{"formula": "Ti4SbPN2", "sg": "P-6m2", "xc": "DFT-r2SCAN", "cell volume per atom [Å³ per atom]": 13.3}
{"formula": "Hf3NbC2As2", "sg": "P3m1, No. 156", "xc": "DFT-r2SCAN", "cell volume per atom [Å³ per atom]": 15.4}
{"formula": "HfPt6Cu5", "sg": "Cmmm", "xc": "DFT-r2SCAN", "cell volume per atom [Å³ per atom]": 14.1}
{"formula": "PdRhVS4", "sg": "Imma, No. 74", "xc": "DFT-r2SCAN", "cell volume per atom [Å³ per atom]": 17.5}
{"formula": "K3Bi3NpS8", "sg": "R-3m, No. 166", "xc": "r²SCAN+rVV10", "cell volume per atom [Å³ per atom]": 28.4}
{"formula": "KAgPuCl6", "sg": "P-31c", "xc": "r²SCAN+U", "cell volume per atom [Å³ per atom]": 31.5}
{"formula": "NaTlGa2Te4", "sg": "I422, No. 97", "xc": "r²SCAN+rVV10", "cell volume per atom [Å³ per atom]": 29.4}
{"formula": "MgVPd6", "sg": "P4/mmm, No. 123", "xc": "DFT-r2SCAN", "cell volume per atom [Å³ per atom]": 14.8}
{"formula": "Ni3Rh3Cu", "sg": "P63/m, No. 176", "xc": "DFT-r2SCAN", "cell volume per atom [Å³ per atom]": 12.3}
{"formula": "Sr2AgPtO6", "sg": "P21/c, No. 14", "xc": "DFT-r2SCAN", "cell volume per atom [Å³ per atom]": 13.4}
{"formula": "Mn6FeRu5", "sg": "Immm, No. 71", "xc": "DFT-r2SCAN", "cell volume per atom [Å³ per atom]": 13.4}
{"formula": "Ba2MnN3", "sg": "Cmce, No. 64", "xc": "DFT-r2SCAN", "cell volume per atom [Å³ per atom]": 17.8}